Simulation summary

When K2MnP (P4/nmm) is calculated with GGA-PBE, the largest atomic moment is 2.94 μB, the magnetisation is 0.00 T, the size of the spin polarisation at Fermi level is 0.0 % and the lead of parallel spins over the best other order is -138 meV per magnetic atom.

When VO (R3m) is calculated with r²SCAN+U, the density is 5.50 g/cm³ and the energy above competing phases is 47 meV/atom. Measurements on VO (cubic, defect NaCl type, Fm-3m) find a density of 5.76 g/cm³.

We ran r²SCAN on NaFe2Al3O9 (P-3) and found that its density is 4.16 g/cm³, its energy above competing phases is 39 meV/atom and its cohesive energy is 5.51 eV/atom.

We ran GGA-PBE on Ta3Ti3P2 (Fmm2) and found that its formation energy is -0.8 eV per atom.

When VTa4C5 (I4/m) is calculated with r²SCAN+rVV10, the formation energy is -0.7 eV per atom.

We ran GGA-PBE on InLi3 (P63/mmc) and found that its net magnetic moment is 0.0 μB per atom.

We ran r²SCAN+U+rVV10 on Cs3Co2Cl7O4 (Amm2) and found that its net magnetic moment is 0.0 μB per atom.

When Heusler InNi2Mg is calculated with GGA-PBEsol, the net magnetic moment is 0.0 μB per atom.

We ran PBEsol+DMFT at 600 K with a fixed double counting, paramagnetic on In7Ni14Co (Amm2) (double counting: fixed, kelvin: 600) and found that its paramagnet's gap by DMFT is 0.0 eV, its mass enhancement by DMFT is 1.9, its electronic heat capacity coefficient γ by DMFT, per formula unit is 88.5 mJ/(mol K²), its paramagnet's largest lasting local moment along one axis by DMFT is 1.0 μB and its largest instantaneous local moment along one axis by DMFT is 1.60 μB.

We ran r²SCAN on KNbMoO6 (Cm) and found that its calculated least direct gap is 2.36 eV.

We ran r²SCAN+rVV10 on LaTlP2Se6 (P21) and found that its density is 5.42 g/cm³ and its cohesive energy is 3.81 eV/atom.

We ran r²SCAN+U on Na2MnC2O6 (R-3) and found that its calculated least direct gap is 4.09 eV.